Relaxed structures from a DFT study of In on Hf's site near the interface of amorphous HfO2 on amorphous InGa3Zn2O8

They can include metastable forms and reference structures, such as a clean host or a free molecule. Learned potentials proposed many of the starting structures, and made any amorphous part.

A periodic cell (Ga60Hf79In21O320Zn40, net moment 1 μB), relaxed in HSE06:
520
Lattice="11 11 0 -11 11 0 0 0 25.96" pbc="T T T"
O -4.76 8.42 0.02
Ga 0.857 4.85 0.149
O 6.385 8.542 0.141
Ga 0.85 15.848 0.176
O 0.626 1.334 0.388
O 0.633 12.34 0.401
Ga -9.214 9.366 0.561
Ga 1.801 9.358 0.559
O 4.318 11.013 0.645
O -6.738 10.987 0.667
O 4.491 16.762 0.736
O 4.53 5.681 0.765
O 0.481 8.091 0.849
O -0.738 5.841 0.93
O -7.591 8.458 0.91
O 0.425 19.133 0.889
O 3.433 8.495 0.958
Zn -6.244 12.891 0.975
Zn 4.716 12.923 0.967
O -0.754 16.861 0.963
In -1.249 2.404 1.091
In -1.253 13.414 1.098
O 7.589 10.014 1.211
O -3.285 9.952 1.302
O 1.812 5.493 1.649
O -3.824 5.851 1.699
Zn -3.714 11.834 1.696
Zn 7.213 11.923 1.673
O 1.808 16.521 1.654
O -3.803 16.796 1.706
Zn -3.93 7.966 1.775
In -1.213 9.788 1.832
In -1.188 20.759 1.809
Zn 7.02 7.815 1.857
O -9.944 10.382 1.958
O 1.044 10.365 1.959
Ga -6.515 9.771 2.094
Ga 4.499 9.774 2.07
Ga -9.587 12.288 2.139
O 6.177 13.636 2.139
Zn -5.318 15.538 2.076
Zn 5.679 15.599 2.057
Ga 1.395 12.284 2.152
O -7.849 13.035 2.19
O 3.142 13.025 2.192
O -4.787 13.592 2.15
Ga 0.505 6.759 2.257
O -1.991 7.768 2.349
Ga 0.504 17.767 2.272
O -2.061 18.851 2.349
O 0.558 2.989 2.406
In 3.472 6.755 2.397
O 9.271 11.765 2.42
O 0.595 14.028 2.405
O -2.123 3.695 2.519
Ga -2.109 5.595 2.517
O -1.647 11.838 2.472
Ga -2.102 16.557 2.537
In 3.455 17.766 2.452
O -2.091 14.684 2.567
Zn 2.616 3.853 2.695
Zn 2.603 14.842 2.706
O -5.798 8.074 2.86
O 5.22 8.055 2.87
O -5.232 11.036 2.98
O 5.781 11.054 2.976
O 1.721 7.821 3.146
O 1.714 18.844 3.147
O 4.216 4.913 3.384
O 4.21 15.912 3.367
O -0.416 5.764 3.528
O -7.662 10.166 3.484
O 3.357 10.16 3.474
O -0.422 16.787 3.548
Zn -3.455 13.837 3.631
Zn 7.519 13.902 3.611
Ga 1.529 9.632 3.722
Ga -9.491 9.652 3.737
Zn -6.946 12.01 3.706
Zn 4.046 12.006 3.705
Ga 0.157 4.049 3.893
Ga 0.153 15.058 3.899
O -0.72 9.622 3.982
O -0.701 20.622 3.971
O -9.848 11.745 4.087
O 1.168 11.745 4.085
O -2.815 6.023 4.29
O -2.829 17.049 4.276
In -1.968 7.94 4.489
Ga -4.261 10.634 4.464
Ga 6.732 10.642 4.47
In -0.917 11.769 4.503
In 10.069 11.764 4.489
In -1.984 18.962 4.497
O 1.885 4.269 4.562
O 1.883 15.29 4.57
Ga -5.575 7.869 4.711
Ga 5.403 7.861 4.725
O -3.919 8.87 4.679
O 7.065 8.878 4.694
O 3.476 6.907 4.9
O 8.021 11.945 4.939
O -2.984 11.954 4.935
O 3.47 17.901 4.886
O -0.769 2.942 5.03
O -0.756 13.949 5.043
O -4.403 14.565 5.09
O 6.594 14.561 5.103
Ga 3.447 5.061 5.157
Ga 3.453 16.056 5.162
O -7.322 12.942 5.288
O 3.675 12.955 5.28
Ga -3.785 16.189 5.547
Ga -3.787 5.187 5.558
O 1.607 9.294 5.58
O 1.606 20.293 5.59
O -5.103 6.434 5.717
O 5.904 6.435 5.73
O -5.134 11.223 5.971
O 5.859 11.238 5.974
In -9.106 12.23 6.022
In 1.898 12.233 6.022
Ga 2.752 8.024 6.141
Ga 2.757 19.022 6.134
Zn -5.944 13.907 6.17
Zn 5.054 13.896 6.179
O -6.432 8.687 6.34
O -1.276 7.883 6.443
O 4.564 8.69 6.353
O -1.28 18.888 6.444
O -0.213 0.308 6.553
O -0.206 11.311 6.557
Zn 0.003 9.308 6.676
Zn 0.005 20.307 6.688
Ga -0.563 3.383 6.799
O 4.058 4.528 6.832
Ga -3.563 12.092 6.76
Ga 7.442 12.098 6.761
Ga -0.556 14.388 6.81
O 4.066 15.529 6.835
Ga -6.265 10.373 7.109
Ga 4.737 10.376 7.114
O 1.035 2.615 7.32
O -0.463 5.127 7.289
O -3.057 5.179 7.274
O 1.043 13.619 7.322
O -0.456 16.133 7.295
O -3.047 16.176 7.262
Zn -5.342 7.228 7.416
Zn 5.658 7.23 7.424
O -7.979 10.994 7.388
O 3.022 10.998 7.389
O -1.924 2.316 7.57
Ga -1.881 6.604 7.618
O -4.686 13.314 7.568
O -1.918 13.317 7.574
O 6.315 13.314 7.575
Ga -1.878 17.604 7.618
O 2.036 7.422 7.716
O 2.046 18.42 7.713
O -2.702 10.753 7.78
O 8.295 10.753 7.784
O -3.597 7.641 8.226
O 7.406 7.638 8.231
Ga -1.097 11.636 8.194
Ga 9.903 11.636 8.193
Zn 0.92 5.884 8.277
Zn 0.927 16.887 8.281
O -5.226 10.389 8.605
O 5.774 10.389 8.611
In -3.317 3.602 8.68
O 0.405 9.798 8.659
In -3.315 14.602 8.674
O 0.409 20.797 8.662
Ga 4.206 4.668 8.766
Ga -3.557 9.408 8.85
Ga 4.207 15.668 8.772
O -6.455 6.657 8.891
O 4.54 6.654 8.894
Ga 7.444 9.406 8.852
Ga -8.801 10.334 8.904
Ga 2.196 10.333 8.902
Zn 1.776 2.654 9.021
Zn 1.779 13.65 9.024
O -0.803 6.887 9.207
Zn -5.531 12.537 9.182
Zn 5.471 12.536 9.188
O -7.231 13.877 9.152
O 3.771 13.875 9.155
O -0.801 17.89 9.208
Ga 2.845 7.385 9.45
Ga 2.851 18.387 9.45
O -4.987 15.637 9.549
O 2.366 5.459 9.597
O -7.546 9.173 9.588
O 3.45 9.172 9.585
O 6.011 15.636 9.559
O 2.375 16.46 9.6
Ga -0.278 8.684 10.01
O -9.048 11.776 9.971
O 1.951 11.773 9.972
O -1.1 11.985 10.024
O 9.899 11.985 10.023
Ga -0.276 19.684 10.013
O -2.054 9.314 10.119
O 8.948 9.315 10.122
O -3.825 13.058 10.092
O 7.174 13.059 10.098
In -4.68 6.637 10.195
In 6.321 6.635 10.195
O -2.136 4.158 10.442
O -2.135 15.158 10.439
O -4.575 8.828 10.477
O 6.425 8.826 10.477
O 1.334 7.823 10.602
O 1.338 18.823 10.602
Ga -1.445 5.863 10.678
Ga -6.134 9.884 10.674
Ga 4.865 9.882 10.67
Ga -1.444 16.863 10.677
O 1.122 3.147 10.759
O -6.176 11.703 10.769
O 4.823 11.701 10.773
O 1.126 14.147 10.761
Ga -2.692 11.941 11.01
Ga 8.31 11.94 11.011
Zn -10.521 11.448 11.127
Zn 0.478 11.443 11.129
O -2.854 6.854 11.166
In -7.687 12.996 11.205
In 3.312 12.995 11.207
O -2.853 17.853 11.167
Ga 1.842 4.804 11.404
Ga 1.846 15.804 11.406
Zn -3.747 14.48 11.567
Zn 7.254 14.48 11.572
O 3.532 4.016 11.696
O -0.027 5.323 11.694
Ga -3.047 8.808 11.672
Ga 7.953 8.808 11.673
O 3.535 15.015 11.701
O -0.024 16.323 11.691
O 0.09 9.597 11.848
O 0.095 20.599 11.847
O -5.906 6.665 11.876
O 5.095 6.665 11.875
In -0.709 3.147 12.044
In -0.709 14.147 12.04
O -3.304 10.689 12.201
O 7.694 10.689 12.201
O -6.467 9.374 12.388
O 4.53 9.37 12.384
Ga 4.726 5.051 12.534
Ga 1.137 8.033 12.492
O -2.625 13.102 12.497
O 8.379 13.102 12.499
Ga 4.729 16.051 12.536
Ga 1.141 19.034 12.492
O 0.002 1.291 12.816
O 2.11 6.318 12.82
O -0.002 12.29 12.814
O 2.112 17.318 12.821
O -8.171 11.953 12.927
O 2.823 11.95 12.927
O -4.776 15.107 12.979
O 6.229 15.111 12.985
Zn -5.298 8.057 13.191
Zn 5.701 8.056 13.189
O 1.279 3.718 13.341
O 1.277 14.717 13.341
O -0.401 7.406 13.411
O -3.392 8.245 13.36
O 7.607 8.245 13.36
O -0.4 18.408 13.408
Zn -0.604 10.416 13.465
Zn 10.401 10.416 13.464
Zn -7.539 10.222 13.627
Zn 3.459 10.22 13.622
O -1.287 4.201 13.818
O -1.29 15.204 13.811
Hf 0.258 5.521 13.875
Hf 0.257 16.522 13.872
Hf 1.575 1.939 14.106
O 2.114 8.615 14.051
Hf -3.577 11.798 14.088
Hf 7.423 11.797 14.089
Hf 1.569 12.937 14.104
O 2.116 19.616 14.053
O 4.303 5.241 14.378
O 4.306 16.24 14.381
Zn -2.072 7.468 14.529
Zn -2.073 18.469 14.527
Hf 3.186 6.927 14.71
O -2.064 10.682 14.724
O 8.939 10.683 14.719
O -5.26 13.02 14.717
O 5.739 13.023 14.72
Hf 3.186 17.925 14.71
O -6.071 7.935 14.97
O 4.928 7.936 14.968
O -10.453 10.797 15.058
O 0.543 10.796 15.058
Hf -5.26 15.012 15.05
Hf 5.744 15.014 15.055
O -4.863 10.612 15.273
O 6.136 10.613 15.271
O -2.519 13.13 15.333
O 8.48 13.13 15.333
O 1.668 5.683 15.368
O 1.665 16.684 15.366
O -7.691 10.578 15.527
O 3.31 10.573 15.522
O -7.96 13.439 15.502
O 3.035 13.435 15.499
O -3.665 5.047 15.607
O -0.915 5.943 15.62
O -3.67 16.05 15.598
O -0.918 16.945 15.615
O 0.412 2.197 15.759
Hf -1.854 4.083 15.817
O 0.407 13.193 15.759
Hf -1.861 15.085 15.809
Hf -1.051 11.847 16.106
Hf 9.953 11.849 16.099
Hf -6.387 11.98 16.115
Hf 4.606 11.979 16.113
O -3.033 7.894 16.156
Hf -9.418 9.456 16.156
Hf 1.581 9.456 16.153
O -3.035 18.899 16.153
Hf -4.828 8.851 16.433
Hf 6.169 8.853 16.432
O 2.717 7.68 16.6
O 2.716 18.679 16.599
O 0.004 8.107 16.713
O 0.004 19.107 16.713
O -5.585 14.939 17.036
O 5.415 14.95 17.044
O -0.034 4.116 17.064
Hf 0.687 6.2 17.083
O -0.042 15.114 17.057
Hf 0.68 17.197 17.079
Hf 1.836 2.987 17.154
Hf 1.829 13.984 17.151
O -0.895 10.38 17.498
O 10.109 10.382 17.49
O -5.505 7.172 17.556
O 5.492 7.174 17.553
O -5.05 12.198 17.616
O 5.944 12.198 17.614
O -2.545 4.273 17.73
Hf -1.86 8.489 17.747
O -2.551 15.268 17.721
Hf -1.863 19.491 17.745
Hf -4.144 5.605 17.819
Hf -4.15 16.606 17.813
O -1.46 1.841 17.871
O -6.055 9.695 17.922
O -3.511 9.682 17.907
O 4.946 9.697 17.925
O 7.488 9.685 17.907
O -8.838 10.086 17.895
O 2.154 10.103 17.885
O -1.471 12.83 17.881
O -7.498 12.872 17.888
O 3.496 12.872 17.884
O 2.181 4.827 18.012
O 2.173 15.824 18.01
Hf -7.31 8.068 18.437
Hf 3.691 8.069 18.441
O 1.059 1.768 18.556
O 1.048 12.775 18.554
O -2.755 6.84 18.689
O -2.755 17.837 18.679
Hf -5.721 13.827 18.809
Hf 5.271 13.825 18.805
Hf -0.93 3.651 18.91
O -0.238 5.762 18.918
Hf -0.939 14.642 18.903
O -0.242 16.758 18.914
O 1.666 7.511 18.989
O 1.665 18.505 18.992
Hf -4.592 10.929 19.215
Hf 6.41 10.932 19.215
Hf -0.923 11.415 19.249
Hf 10.09 11.426 19.235
Hf -8.317 11.493 19.315
Hf 2.67 11.495 19.314
O -4.909 15.742 19.429
O 6.116 15.726 19.448
O -0.859 8.431 19.55
O -0.865 19.428 19.548
O 3.836 6.434 19.67
O 3.841 17.43 19.66
O -4.085 13.085 19.804
O 6.912 13.08 19.797
Hf 1.784 5.623 19.925
Hf 1.778 16.617 19.919
O -6.369 11.925 19.981
O 4.622 11.936 19.981
O -7.733 9.405 20.094
O 3.257 9.414 20.085
O -2.635 10.802 20.113
O 8.38 10.8 20.099
O -10.215 10.782 20.17
O 0.779 10.778 20.17
O 0.747 3.892 20.321
O -2.118 4.528 20.291
O 0.728 14.898 20.329
O -2.132 15.517 20.279
O -1.108 2.075 20.442
O -6.799 14.435 20.446
O 4.183 14.45 20.429
Hf -1.542 17.496 20.447
Hf -1.533 6.513 20.453
Hf 0.977 8.767 20.515
O -1.123 13.072 20.451
Hf 0.964 19.768 20.512
O -4.86 9.75 20.927
O 6.157 9.764 20.936
O -8.621 12.594 21.128
O 2.351 12.613 21.12
Hf 4.731 5.323 21.195
Hf 4.726 16.33 21.188
O 0.413 6.794 21.27
O -2.94 7.698 21.33
Hf -3.414 14.272 21.28
Hf 7.563 14.299 21.256
O 0.404 17.787 21.273
O -2.94 18.685 21.317
Hf 0.576 2.275 21.517
Hf 0.554 13.29 21.536
O 2.652 16.61 21.746
O 2.657 5.596 21.751
Hf -2.9 9.64 21.805
Hf 8.129 9.623 21.774
Hf -6.627 9.058 21.865
Hf 4.383 9.06 21.875
O -0.731 9.476 21.936
O -0.698 20.456 21.933
O -4.381 4.936 21.994
O -5.723 7.194 22.008
O 5.296 7.188 21.998
Hf -6.789 13.019 22.015
Hf 4.189 13.017 21.993
O -4.37 15.914 21.981
O 2.292 8.442 22.148
O 2.268 19.446 22.152
O -1.881 5.743 22.51
O -6.755 10.969 22.533
O 4.203 10.99 22.503
O -4.777 13.149 22.514
O 6.199 13.191 22.494
O -1.88 16.726 22.502
O -2.333 2.822 22.895
O -2.308 13.812 22.916
O -6.764 14.973 22.916
O 4.217 14.986 22.897
Hf -3.78 6.707 22.953
Hf -3.788 17.688 22.956
O 0.474 3.452 23.119
Hf 1.642 6.777 23.087
O 0.476 14.469 23.138
Hf 1.615 17.776 23.072
O 0.445 0.93 23.225
O 0.423 11.938 23.242
O 8.709 10.767 23.445
O -3.864 8.746 23.463
O 7.186 8.741 23.467
O -2.332 10.75 23.493
Hf -0.339 10.149 23.741
Hf -0.307 21.149 23.736
Hf -1.328 4.345 23.823
Hf -1.34 15.353 23.848
O 0.34 8.211 23.98
O -6.756 8.925 24.015
O 4.342 8.991 23.98
O -7.842 12.697 24.02
O 3.157 12.73 24.016
O 0.33 19.204 24
O 5.815 5.958 24.446
O 3.058 6.349 24.435
Hf -3.916 13.22 24.415
Hf 7.069 13.265 24.38
O 3.077 17.365 24.412
O 0.279 5.787 24.491
O -5.233 5.985 24.47
O 0.286 16.798 24.526
Hf -7.077 10.86 24.561
Hf 3.93 10.868 24.55
O 6.079 11.372 24.634
Hf 1.272 2.178 24.669
O -4.928 11.319 24.714
Hf 1.268 13.173 24.676
Hf 4.142 4.544 24.797
O -2.587 6.729 24.759
Hf 4.114 15.505 24.77
O -2.566 17.672 24.757
O -2.975 3.989 24.999
Hf 7.515 10.025 25.043
O -9.097 10.295 24.961
O 1.93 10.307 24.971
O -2.969 14.951 25.025
Hf -3.506 9.946 25.136
Hf -0.818 7.361 25.389
Hf -6.391 7.469 25.36
In 4.623 7.493 25.361
O -5.589 14.017 25.406
O 5.407 14.047 25.406
Hf -0.838 18.36 25.402
O -0.342 3.487 25.519
O 2.321 3.818 25.457
O -1.395 9.428 25.5
O -0.339 14.497 25.539
O 2.317 14.825 25.475
O -1.405 20.459 25.513
Zn -3.784 5.529 25.788
Zn -3.808 16.491 25.788
O -2.793 12.32 25.894
O 8.182 12.328 25.871
